DFT results

Sc₂NiPtSe₇ (Imma) by r2SCAN meta-GGA -> energy of mixing from Sc2Ni2Se7 and Sc2Pt2Se7 in the Fd-3m structure 5.524 meV/atom
Sc₄Ni₃PtSe₁₄ (R3̄m) by GGA-PBEsol -> energy of mixing from Sc2Ni2Se7 and Sc2Pt2Se7 in the Fd-3m structure 3.674 meV/atom
Sc₄NiPt₃Se₁₄ (R3̄m) by DFT-LDA (remark: doubtful: it includes the strain energy of another functional's geometry) -> energy of mixing from Sc2Ni2Se7 and Sc2Pt2Se7 in the Fd-3m structure 4.636 meV/atom